According to LDA, an As-on-S substitution in monoclinic SiSSe [C2/m, no. 12] (dopant: As, 10%) has a net μ_spin per cell of 1 μB and a largest atomic spin magnetic moment of 0.732 μB.
At the HSE06 level, P substituting for Se (site 4 of 7) in TiSn3SSe7 [P3m1] (1 in 28) (remark: doubtful) shows a net μ_spin per cell of 1 μB.
At the AM05 level, Sb substituting for Pd in K2PdS2 [Immm] (1 in 7) shows a net μ_spin per cell of 1 μB and a largest atomic spin magnetic moment of 0.384 μB.
At the TASK level, a neutral vacancy on the In sublattice (site 1 of 3) in trigonal In₃Ga₄AlN₈ [P3m1, no. 156] (periodic cell with 48 atoms) (remark: doubtful: the moment doesn't fit the electron count, so bands are partly filled on this k-mesh) shows a net μ_spin per cell of 2.842 μB and a largest atomic spin magnetic moment of 0.689 μB.
At the LDA level, a neutral Cd vacancy (site 2 of 2) in Cd2Zn4SeTe5 [P3m1] (36-atom cell) (remark: doubtful) shows a net μ_spin per cell of 0.153 μB and a largest atomic spin magnetic moment of 0.032 μB.
At the LDA level, Co substituting for Fe in Rb3FeO3 [C2/m] (1 in 6) shows a net μ_spin per cell of 1 μB and a largest atomic spin magnetic moment of 3.828 μB.
At the r2SCAN+D3(BJ) level, an I-on-S substitution in orthorhombic silicon(IV) sulfide (1/24 substitution) shows a net μ_spin per cell of 1 μB and a largest atomic spin magnetic moment of 0.149 μB.
At the r2SCAN level, a neutral vacancy on the Rb sublattice in tetragonal Rb₂CrH₅ [P4/mmm, no. 123] (periodic cell with 32 atoms) (remark: not the ground state) shows a net μ_spin per cell of 11 μB and a largest atomic spin magnetic moment of 2.211 μB.
At the PBEsol level, a Ta-on-Mo substitution (site 1 of 2) in rhombohedral Mg₃MoO₆ [R-3, no. 148] (1/4 substitution) shows a net μ_spin per cell of 1 μB and a largest atomic spin magnetic moment of 0.068 μB.
According to r2SCAN, a Ta-on-Y substitution in hexagonal yttrium(III) oxide [P-3m1, no. 164] (1/18 substitution) has a net μ_spin per cell of 2 μB.
According to LDA, a neutral vacancy on the In sublattice in a sheet of InSiTe₃ (periodic cell with 30 atoms) (remark: doubtful) has a net μ_spin per cell of 0.000 μB and a largest atomic spin magnetic moment of 0.000 μB.
According to r2SCANh, a Ga-on-Sb substitution (11-fold site) in hexagonal Li₂Sb [P-62c, no. 190] (1/12 substitution) (remark: doubtful: the moment doesn't fit the electron count, so bands are partly filled on this k-mesh) has a net μ_spin per cell of 1.5 μB and a largest atomic spin magnetic moment of 0.379 μB.
According to WC, a neutral vacancy on the In sublattice (site 1 of 2) in rhombohedral KScIn₂Br₆ [R3, no. 146] (periodic cell with 30 atoms) (remark: doubtful) has a net μ_spin per cell of 0.358 μB and a largest atomic spin magnetic moment of 0.080 μB.
At the PBEsol level, a neutral vacancy on the Al sublattice (site 1 of 2) in rhombohedral Ga₃Al₄P₇ [R3, no. 146] (periodic cell with 28 atoms) (remark: doubtful: the moment doesn't fit the electron count, so bands are partly filled on this k-mesh) shows a net μ_spin per cell of 1.222 μB and a largest atomic spin magnetic moment of 0.248 μB.
According to HSE06, a neutral vacancy on the P sublattice (site 1 of 3) in trigonal InAl₅P₃Sb₃ [P3m1, no. 156] (periodic cell with 48 atoms) (remark: doubtful) has a net μ_spin per cell of 0.500 μB and a largest atomic spin magnetic moment of 0.065 μB.
According to rVV10, a N-on-O substitution in monoclinic molybdenum trichloride oxide (MoOCl₃) [C2, no. 5] (1/6 substitution) has a net μ_spin per cell of 5 μB.